Computed values

formula; symmetry; system; theory; remark; result
α-silicon nitride; -; substitutional Sb on the Si site (SbSi), Wyckoff position 6c, coordinated by 4 N at an average distance of 1.74 Å; DFT-HSE06; this charge state isn't settled; "distance from the Sb atom to its nearest neighbour, N (charge -3) 2.07 Å; displacement of the Sb atom from the lattice site (charge -3) 1.74 Å; distance from the Sb atom to its nearest neighbour, N (charge -4) 2.13 Å; displacement of the Sb atom from the lattice site (charge -4) 0.62 Å; distance from the Sb atom to its nearest neighbour, N (charge -5) 2.19 Å; displacement of the Sb atom from the lattice site (charge -5) 0.60 Å"
GaAl7N8; Cm; Sb on Al's site, an ordered alloy, on the 4b site with 4 N neighbours at a mean 1.89 Å; DD-RSH-CAM; -; "distance from the Sb atom to its nearest neighbour, N (charge -2) 2.14 Å; displacement of the Sb atom from the lattice site (charge -2) 0.41 Å"
YAl3N4; Cm, monoclinic; substitutional Sb on the Y site (SbY), ordered phase of the alloy; DFT-HSE06; -; "distance from the Sb atom to its nearest neighbour, N (charge +2) 1.95 Å; displacement of the Sb atom from the lattice site (charge +2) 0.03 Å; distance from the Sb atom to its nearest neighbour, N (charge +1) 2.01 Å; displacement of the Sb atom from the lattice site (charge +1) 0.23 Å; distance from the Sb atom to its nearest neighbour, N (charge 0) 2.07 Å; displacement of the Sb atom from the lattice site (charge 0) 0.40 Å"
h-boron nitride; -; substitutional Sb on the B site (SbB); DD-RSH-CAM; -; "distance from the Sb atom to its nearest neighbour, N (charge -2) 2.03 Å; displacement of the Sb atom from the lattice site (charge -2) 1.10 Å"